{"compound": "monoclinic ZrO2", "space_group": "P21/c", "system": "Si on Zr's site next to Ta on Zr's site, charge 0, spin 1/2, about C1 symmetry, nucleus: Si with 3 O at 1.66 to 1.69 Å, part of the defect and with the most spin", "method": "r²SCAN on HSE06 geometries", "remark": "this charge is never the stable one; the isotropic part lacks core polarization", "isotropic part of the ²⁹Si hyperfine tensor [MHz]": -1611, "²⁹Si anisotropic hyperfine parameter b (with A∥ = a + 2b) [MHz]": -59.3}